Calculated properties

DFT-r2SCAN predicts that Au8Cu7Mo (Fmmm, no. 69) (closely spaced impurity pair) has a closest separation of the Mo atom pair of 2.302 Å.
DFT-r2SCAN gives Ta4Cr7Mo (P2/m, no. 10) (two widely spaced dopants) a closest separation of the Mo atom pair of 4.910 Å.